DFT results

Ge$_{4}$SnS$_{4}$Te (#160); MACE-MPA-0 (machine-learned potential) (remark: doubtful: it relaxed to a cell whose proportions differ from the given one's by over 8%); Voigt–Reuss–Hill shear modulus: 15.46 GPa; Young's modulus E in the Hill approximation: 40.65 GPa; elastic stiffness c11: 78.49 GPa; elastic stiffness c12: 29.78 GPa; elastic stiffness c13: 28.46 GPa; elastic stiffness c33: 33.51 GPa